Simulation summary

| Crystal | Symmetry | System | Method | Mean density of states in a window of roughly ±0.4 eV centred on E_F [states/eV per atom] |
|---|---|---|---|---|
| WAlO₄ | Cmmm, orthorhombic | B(O) (next to 1 Al and 2 W), 12.5% B-doped | r²SCAN+SOC | 0.271 |